Simulation summary

Task: estimate the rev-vdW-DF2 result for SiF2I/MoSi2(10-11) (hexagonal phase, Si termination).
Answer: closest Si(ads)–Mo(surf) contact 2.45 Å, shortest bond from adsorbate Si to surface Si 2.88 Å, closest I(ads)–Si(surf) contact 2.70 Å, max. F-Si bond length (adsorbate) 1.63 Å and length of the Si–I bond in the adsorbed state 2.93 Å

Task: estimate the rev-vdW-DF2 result for Si2H6 on Mo(110) with 10.7 preadsorbed F atoms per nm² (lateral cell area: 1.12 nm²) (remark: the layer rearranges into a higher form than its reference, and a lower one may exist; an adsorbed state may be short-lived; it may split as it lands; the layer has a lower arrangement that the search missed).
Answer: closest Si(ads)–Mo(surf) contact 3.08 Å, closest H(ads)–Mo(surf) contact 1.91 Å, max. Si-H bond length (adsorbate) 1.60 Å and intra-adsorbate Si–Si bond length 2.35 Å

Task: estimate the rev-vdW-DF2 result for SiF3 adsorbed on the Si-terminated Mo5Si3(110) surface.
Answer: closest Si(ads)–Mo(surf) contact 2.48 Å, closest F(ads)–Mo(surf) contact 2.43 Å and max. F-Si bond length (adsorbate) 1.67 Å

Q: What does rev-vdW-DF2 give for SiI2CH3 adsorbed on the Si-terminated Mo3Si(110) surface?
A: The closest Si(ads)–Mo(surf) contact is 2.46 Å, the closest I(ads)–Mo(surf) contact is 2.98 Å, the length of the C–H bond in the adsorbed state is 1.10 Å, the length of the C–Si bond in the adsorbed state is 1.89 Å and the length of the Si–I bond in the adsorbed state is 2.69 Å.